DFT results

Task: estimate the a learned potential, on slabs that it relaxed and DFT didn't result for CrSb₂O₆ (C2/c, No. 15).
Answer: mean surface energy of the equilibrium shape, from slabs that a learned potential relaxed and DFT didn't 1.40 J/m², share of the equilibrium shape on its main form of face, from slabs that a learned potential relaxed and DFT didn't 34 %, flatness of the equilibrium shape, from slabs that a learned potential relaxed and DFT didn't 1.45, elongation of the equilibrium shape, from slabs that a learned potential relaxed and DFT didn't 1.12 and sphericity of the equilibrium shape, from slabs that a learned potential relaxed and DFT didn't 0.90

Task: estimate the a learned potential, on slabs that it relaxed and DFT didn't result for Li₄SrCu₃F₁₂ (Im-3, No. 204).
Answer: mean surface energy of the equilibrium shape, from slabs that a learned potential relaxed and DFT didn't 0.68 J/m², share of the equilibrium shape on its main form of face, from slabs that a learned potential relaxed and DFT didn't 92 %, flatness of the equilibrium shape, from slabs that a learned potential relaxed and DFT didn't 1, elongation of the equilibrium shape, from slabs that a learned potential relaxed and DFT didn't 1 and sphericity of the equilibrium shape, from slabs that a learned potential relaxed and DFT didn't 0.92

Q: What does a learned potential, on slabs that it relaxed and DFT didn't give for CsRbZn8Sb2Te6O32 (P-1)?
A: The mean surface energy of the equilibrium shape, from slabs that a learned potential relaxed and DFT didn't is 0.60 J/m², the share of the equilibrium shape on its main form of face, from slabs that a learned potential relaxed and DFT didn't is 37 %, the flatness of the equilibrium shape, from slabs that a learned potential relaxed and DFT didn't is 1.29, the elongation of the equilibrium shape, from slabs that a learned potential relaxed and DFT didn't is 2.11 and the sphericity of the equilibrium shape, from slabs that a learned potential relaxed and DFT didn't is 0.82.

Task: estimate the a learned potential, on slabs that it relaxed and DFT didn't result for Zr₂V₂O (Fd-3m, No. 227).
Answer: mean surface energy of the equilibrium shape, from slabs that a learned potential relaxed and DFT didn't 2.29 J/m², share of the equilibrium shape on its main form of face, from slabs that a learned potential relaxed and DFT didn't 34 %, flatness of the equilibrium shape, from slabs that a learned potential relaxed and DFT didn't 1, elongation of the equilibrium shape, from slabs that a learned potential relaxed and DFT didn't 1 and sphericity of the equilibrium shape, from slabs that a learned potential relaxed and DFT didn't 0.97

Task: estimate the a learned potential, on slabs that it relaxed and DFT didn't result for TbCu₂Tl (Fm-3m, No. 225) (face: (1 0 0)).
Answer: mean surface energy of the equilibrium shape, from slabs that a learned potential relaxed and DFT didn't 1.48 J/m², share of the equilibrium shape on its main form of face, from slabs that a learned potential relaxed and DFT didn't 25 %, flatness of the equilibrium shape, from slabs that a learned potential relaxed and DFT didn't 1, elongation of the equilibrium shape, from slabs that a learned potential relaxed and DFT didn't 1, sphericity of the equilibrium shape, from slabs that a learned potential relaxed and DFT didn't 0.99 and share of the equilibrium shape on {100}, from slabs that a learned potential relaxed and DFT didn't 8 %

Task: estimate the a learned potential, on slabs that it relaxed and DFT didn't result for KLi2Sr4Si2Cl3 (R-3m).
Answer: mean surface energy of the equilibrium shape, from slabs that a learned potential relaxed and DFT didn't 0.51 J/m², share of the equilibrium shape on its main form of face, from slabs that a learned potential relaxed and DFT didn't 35 %, flatness of the equilibrium shape, from slabs that a learned potential relaxed and DFT didn't 1.58, elongation of the equilibrium shape, from slabs that a learned potential relaxed and DFT didn't 1 and sphericity of the equilibrium shape, from slabs that a learned potential relaxed and DFT didn't 0.90

Task: estimate the a learned potential, on slabs that it relaxed and DFT didn't result for Gd₂WO₆ (P2₁2₁2₁, No. 19).
Answer: mean surface energy of the equilibrium shape, from slabs that a learned potential relaxed and DFT didn't 1.16 J/m², share of the equilibrium shape on its main form of face, from slabs that a learned potential relaxed and DFT didn't 29 %, flatness of the equilibrium shape, from slabs that a learned potential relaxed and DFT didn't 1.05, elongation of the equilibrium shape, from slabs that a learned potential relaxed and DFT didn't 1.01 and sphericity of the equilibrium shape, from slabs that a learned potential relaxed and DFT didn't 0.94

Task: estimate the a learned potential, on slabs that it relaxed and DFT didn't result for Ca₃Ga₂N₄ (I4₁/acd, No. 142).
Answer: mean surface energy of the equilibrium shape, from slabs that a learned potential relaxed and DFT didn't 1.39 J/m², share of the equilibrium shape on its main form of face, from slabs that a learned potential relaxed and DFT didn't 51 %, flatness of the equilibrium shape, from slabs that a learned potential relaxed and DFT didn't 1, elongation of the equilibrium shape, from slabs that a learned potential relaxed and DFT didn't 1.02 and sphericity of the equilibrium shape, from slabs that a learned potential relaxed and DFT didn't 0.95

Task: estimate the a learned potential, on slabs that it relaxed and DFT didn't result for Ba4Al6O13 (I-43m).
Answer: mean surface energy of the equilibrium shape, from slabs that a learned potential relaxed and DFT didn't 1.35 J/m², share of the equilibrium shape on its main form of face, from slabs that a learned potential relaxed and DFT didn't 40 %, flatness of the equilibrium shape, from slabs that a learned potential relaxed and DFT didn't 1, elongation of the equilibrium shape, from slabs that a learned potential relaxed and DFT didn't 1 and sphericity of the equilibrium shape, from slabs that a learned potential relaxed and DFT didn't 0.98

Q: What does a learned potential, on slabs that it relaxed and DFT didn't give for CsSnTe₂ (P-1, No. 2)?
A: The mean surface energy of the equilibrium shape, from slabs that a learned potential relaxed and DFT didn't is 0.18 J/m², the share of the equilibrium shape on its main form of face, from slabs that a learned potential relaxed and DFT didn't is 34 %, the flatness of the equilibrium shape, from slabs that a learned potential relaxed and DFT didn't is 1.13, the elongation of the equilibrium shape, from slabs that a learned potential relaxed and DFT didn't is 1.3 and the sphericity of the equilibrium shape, from slabs that a learned potential relaxed and DFT didn't is 0.86.

Task: estimate the a learned potential, on slabs that it relaxed and DFT didn't result for Y₃BiO₆ (Ia-3, No. 206).
Answer: mean surface energy of the equilibrium shape, from slabs that a learned potential relaxed and DFT didn't 0.91 J/m², share of the equilibrium shape on its main form of face, from slabs that a learned potential relaxed and DFT didn't 100 %, flatness of the equilibrium shape, from slabs that a learned potential relaxed and DFT didn't 1, elongation of the equilibrium shape, from slabs that a learned potential relaxed and DFT didn't 1 and sphericity of the equilibrium shape, from slabs that a learned potential relaxed and DFT didn't 0.85

Task: estimate the a learned potential, on slabs that it relaxed and DFT didn't result for CdS (Imm2, No. 44).
Answer: mean surface energy of the equilibrium shape, from slabs that a learned potential relaxed and DFT didn't 0.38 J/m², share of the equilibrium shape on its main form of face, from slabs that a learned potential relaxed and DFT didn't 55 %, flatness of the equilibrium shape, from slabs that a learned potential relaxed and DFT didn't 2.7, elongation of the equilibrium shape, from slabs that a learned potential relaxed and DFT didn't 1.03 and sphericity of the equilibrium shape, from slabs that a learned potential relaxed and DFT didn't 0.77

Q: What does a learned potential, on slabs that it relaxed and DFT didn't give for BaCuP (P2₁3, No. 198)?
A: The mean surface energy of the equilibrium shape, from slabs that a learned potential relaxed and DFT didn't is 0.78 J/m², the share of the equilibrium shape on its main form of face, from slabs that a learned potential relaxed and DFT didn't is 63 %, the flatness of the equilibrium shape, from slabs that a learned potential relaxed and DFT didn't is 1, the elongation of the equilibrium shape, from slabs that a learned potential relaxed and DFT didn't is 1 and the sphericity of the equilibrium shape, from slabs that a learned potential relaxed and DFT didn't is 0.95.

Q: What does a learned potential, on slabs that it relaxed and DFT didn't give for AgAl3P2Te2 (P-4m2) (face: (0 0 1))?
A: The mean surface energy of the equilibrium shape, from slabs that a learned potential relaxed and DFT didn't is 0.68 J/m², the share of the equilibrium shape on its main form of face, from slabs that a learned potential relaxed and DFT didn't is 49 %, the flatness of the equilibrium shape, from slabs that a learned potential relaxed and DFT didn't is 1.47, the elongation of the equilibrium shape, from slabs that a learned potential relaxed and DFT didn't is 1, the sphericity of the equilibrium shape, from slabs that a learned potential relaxed and DFT didn't is 0.90 and the share of the equilibrium shape on {001}, from slabs that a learned potential relaxed and DFT didn't is 23 %.

Q: What does a learned potential, on slabs that it relaxed and DFT didn't give for CsTi₃O₆ (C2/m, No. 12)?
A: The mean surface energy of the equilibrium shape, from slabs that a learned potential relaxed and DFT didn't is 0.65 J/m², the share of the equilibrium shape on its main form of face, from slabs that a learned potential relaxed and DFT didn't is 41 %, the flatness of the equilibrium shape, from slabs that a learned potential relaxed and DFT didn't is 2.03, the elongation of the equilibrium shape, from slabs that a learned potential relaxed and DFT didn't is 1.31 and the sphericity of the equilibrium shape, from slabs that a learned potential relaxed and DFT didn't is 0.82.

Q: What does a learned potential, on slabs that it relaxed and DFT didn't give for Tl₂Mg₃Te₄ (P-3m1, No. 164)?
A: The mean surface energy of the equilibrium shape, from slabs that a learned potential relaxed and DFT didn't is 0.30 J/m², the share of the equilibrium shape on its main form of face, from slabs that a learned potential relaxed and DFT didn't is 51 %, the flatness of the equilibrium shape, from slabs that a learned potential relaxed and DFT didn't is 2.24, the elongation of the equilibrium shape, from slabs that a learned potential relaxed and DFT didn't is 1 and the sphericity of the equilibrium shape, from slabs that a learned potential relaxed and DFT didn't is 0.80.

Q: What does a learned potential, on slabs that it relaxed and DFT didn't give for Mg5Ti2Nb2C3O6 (P-3m1)?
A: The mean surface energy of the equilibrium shape, from slabs that a learned potential relaxed and DFT didn't is 1.45 J/m², the share of the equilibrium shape on its main form of face, from slabs that a learned potential relaxed and DFT didn't is 100 %, the flatness of the equilibrium shape, from slabs that a learned potential relaxed and DFT didn't is 1, the elongation of the equilibrium shape, from slabs that a learned potential relaxed and DFT didn't is 1 and the sphericity of the equilibrium shape, from slabs that a learned potential relaxed and DFT didn't is 0.81.

Task: estimate the a learned potential, on slabs that it relaxed and DFT didn't result for KLa₃TeSe₂ (P4/nmm, No. 129).
Answer: mean surface energy of the equilibrium shape, from slabs that a learned potential relaxed and DFT didn't 0.24 J/m², share of the equilibrium shape on its main form of face, from slabs that a learned potential relaxed and DFT didn't 67 %, flatness of the equilibrium shape, from slabs that a learned potential relaxed and DFT didn't 4.28, elongation of the equilibrium shape, from slabs that a learned potential relaxed and DFT didn't 1 and sphericity of the equilibrium shape, from slabs that a learned potential relaxed and DFT didn't 0.63

Task: estimate the a learned potential, on slabs that it relaxed and DFT didn't result for SnGe₆As (P-3m1, No. 164).
Answer: mean surface energy of the equilibrium shape, from slabs that a learned potential relaxed and DFT didn't 0.59 J/m², share of the equilibrium shape on its main form of face, from slabs that a learned potential relaxed and DFT didn't 62 %, flatness of the equilibrium shape, from slabs that a learned potential relaxed and DFT didn't 3.18, elongation of the equilibrium shape, from slabs that a learned potential relaxed and DFT didn't 1 and sphericity of the equilibrium shape, from slabs that a learned potential relaxed and DFT didn't 0.74

Q: What does a learned potential, on slabs that it relaxed and DFT didn't give for CsAsSe₆ (Pmn2₁, No. 31)?
A: The mean surface energy of the equilibrium shape, from slabs that a learned potential relaxed and DFT didn't is 0.15 J/m², the share of the equilibrium shape on its main form of face, from slabs that a learned potential relaxed and DFT didn't is 38 %, the flatness of the equilibrium shape, from slabs that a learned potential relaxed and DFT didn't is 1.2, the elongation of the equilibrium shape, from slabs that a learned potential relaxed and DFT didn't is 1.17 and the sphericity of the equilibrium shape, from slabs that a learned potential relaxed and DFT didn't is 0.92.

Q: What does a learned potential, on slabs that it relaxed and DFT didn't give for Sr₃VO₅ (P4/ncc, No. 130)?
A: The mean surface energy of the equilibrium shape, from slabs that a learned potential relaxed and DFT didn't is 1.01 J/m², the share of the equilibrium shape on its main form of face, from slabs that a learned potential relaxed and DFT didn't is 43 %, the flatness of the equilibrium shape, from slabs that a learned potential relaxed and DFT didn't is 1, the elongation of the equilibrium shape, from slabs that a learned potential relaxed and DFT didn't is 1.16 and the sphericity of the equilibrium shape, from slabs that a learned potential relaxed and DFT didn't is 0.96.

Q: What does a learned potential, on slabs that it relaxed and DFT didn't give for CsCu₂NbSe₂S₂ (P-4, No. 81)?
A: The mean surface energy of the equilibrium shape, from slabs that a learned potential relaxed and DFT didn't is 0.25 J/m², the share of the equilibrium shape on its main form of face, from slabs that a learned potential relaxed and DFT didn't is 75 %, the flatness of the equilibrium shape, from slabs that a learned potential relaxed and DFT didn't is 1, the elongation of the equilibrium shape, from slabs that a learned potential relaxed and DFT didn't is 2.14 and the sphericity of the equilibrium shape, from slabs that a learned potential relaxed and DFT didn't is 0.79.

Task: estimate the a learned potential, on slabs that it relaxed and DFT didn't result for Zr₄N₅ (I4/m, No. 87).
Answer: mean surface energy of the equilibrium shape, from slabs that a learned potential relaxed and DFT didn't 1.59 J/m², share of the equilibrium shape on its main form of face, from slabs that a learned potential relaxed and DFT didn't 53 %, flatness of the equilibrium shape, from slabs that a learned potential relaxed and DFT didn't 1, elongation of the equilibrium shape, from slabs that a learned potential relaxed and DFT didn't 1.01 and sphericity of the equilibrium shape, from slabs that a learned potential relaxed and DFT didn't 0.87

Q: What does a learned potential, on slabs that it relaxed and DFT didn't give for geikielite (MgTiO₃)?
A: The mean surface energy of the equilibrium shape, from slabs that a learned potential relaxed and DFT didn't is 1.41 J/m², the share of the equilibrium shape on its main form of face, from slabs that a learned potential relaxed and DFT didn't is 34 %, the flatness of the equilibrium shape, from slabs that a learned potential relaxed and DFT didn't is 1.29, the elongation of the equilibrium shape, from slabs that a learned potential relaxed and DFT didn't is 1 and the sphericity of the equilibrium shape, from slabs that a learned potential relaxed and DFT didn't is 0.94.

Task: estimate the a learned potential, on slabs that it relaxed and DFT didn't result for KGaSi₂Te₆ (I4/mcm, No. 140).
Answer: mean surface energy of the equilibrium shape, from slabs that a learned potential relaxed and DFT didn't 0.24 J/m², share of the equilibrium shape on its main form of face, from slabs that a learned potential relaxed and DFT didn't 44 %, flatness of the equilibrium shape, from slabs that a learned potential relaxed and DFT didn't 1, elongation of the equilibrium shape, from slabs that a learned potential relaxed and DFT didn't 3.02 and sphericity of the equilibrium shape, from slabs that a learned potential relaxed and DFT didn't 0.82

Q: What does a learned potential, on slabs that it relaxed and DFT didn't give for Co₄NbTe₄ (I4/m, No. 87)?
A: The mean surface energy of the equilibrium shape, from slabs that a learned potential relaxed and DFT didn't is 0.51 J/m², the share of the equilibrium shape on its main form of face, from slabs that a learned potential relaxed and DFT didn't is 69 %, the flatness of the equilibrium shape, from slabs that a learned potential relaxed and DFT didn't is 1, the elongation of the equilibrium shape, from slabs that a learned potential relaxed and DFT didn't is 2.36 and the sphericity of the equilibrium shape, from slabs that a learned potential relaxed and DFT didn't is 0.82.

Q: What does a learned potential, on slabs that it relaxed and DFT didn't give for ZrSnSeS₂ (Pnma, No. 62)?
A: The mean surface energy of the equilibrium shape, from slabs that a learned potential relaxed and DFT didn't is 0.33 J/m², the share of the equilibrium shape on its main form of face, from slabs that a learned potential relaxed and DFT didn't is 40 %, the flatness of the equilibrium shape, from slabs that a learned potential relaxed and DFT didn't is 1.28, the elongation of the equilibrium shape, from slabs that a learned potential relaxed and DFT didn't is 2.34 and the sphericity of the equilibrium shape, from slabs that a learned potential relaxed and DFT didn't is 0.81.

Q: What does a learned potential, on slabs that it relaxed and DFT didn't give for Sr₅RuO₈ (Pbam, No. 55)?
A: The mean surface energy of the equilibrium shape, from slabs that a learned potential relaxed and DFT didn't is 0.83 J/m², the share of the equilibrium shape on its main form of face, from slabs that a learned potential relaxed and DFT didn't is 43 %, the flatness of the equilibrium shape, from slabs that a learned potential relaxed and DFT didn't is 1.14, the elongation of the equilibrium shape, from slabs that a learned potential relaxed and DFT didn't is 1.09 and the sphericity of the equilibrium shape, from slabs that a learned potential relaxed and DFT didn't is 0.89.

Q: What does a learned potential, on slabs that it relaxed and DFT didn't give for Fe₆GeSb₃ (P6₃/m, No. 176)?
A: The mean surface energy of the equilibrium shape, from slabs that a learned potential relaxed and DFT didn't is 0.91 J/m², the share of the equilibrium shape on its main form of face, from slabs that a learned potential relaxed and DFT didn't is 62 %, the flatness of the equilibrium shape, from slabs that a learned potential relaxed and DFT didn't is 1, the elongation of the equilibrium shape, from slabs that a learned potential relaxed and DFT didn't is 1.75 and the sphericity of the equilibrium shape, from slabs that a learned potential relaxed and DFT didn't is 0.90.

Task: estimate the a learned potential, on slabs that it relaxed and DFT didn't result for CaHf₈Sn₇S₂₄ (Pm, No. 6).
Answer: mean surface energy of the equilibrium shape, from slabs that a learned potential relaxed and DFT didn't 0.38 J/m², share of the equilibrium shape on its main form of face, from slabs that a learned potential relaxed and DFT didn't 47 %, flatness of the equilibrium shape, from slabs that a learned potential relaxed and DFT didn't 1.77, elongation of the equilibrium shape, from slabs that a learned potential relaxed and DFT didn't 1.76 and sphericity of the equilibrium shape, from slabs that a learned potential relaxed and DFT didn't 0.80

Task: estimate the a learned potential, on slabs that it relaxed and DFT didn't result for CaCu₄Sn (F-43m, No. 216) (face: (1 0 0)).
Answer: mean surface energy of the equilibrium shape, from slabs that a learned potential relaxed and DFT didn't 1.39 J/m², share of the equilibrium shape on its main form of face, from slabs that a learned potential relaxed and DFT didn't 59 %, flatness of the equilibrium shape, from slabs that a learned potential relaxed and DFT didn't 1, elongation of the equilibrium shape, from slabs that a learned potential relaxed and DFT didn't 1, sphericity of the equilibrium shape, from slabs that a learned potential relaxed and DFT didn't 0.98 and share of the equilibrium shape on {100}, from slabs that a learned potential relaxed and DFT didn't 6 %

Task: estimate the a learned potential, on slabs that it relaxed and DFT didn't result for Cu₁₅Sn₁₆I (R-3m, No. 166).
Answer: mean surface energy of the equilibrium shape, from slabs that a learned potential relaxed and DFT didn't 0.65 J/m², share of the equilibrium shape on its main form of face, from slabs that a learned potential relaxed and DFT didn't 56 %, flatness of the equilibrium shape, from slabs that a learned potential relaxed and DFT didn't 2.4, elongation of the equilibrium shape, from slabs that a learned potential relaxed and DFT didn't 1 and sphericity of the equilibrium shape, from slabs that a learned potential relaxed and DFT didn't 0.79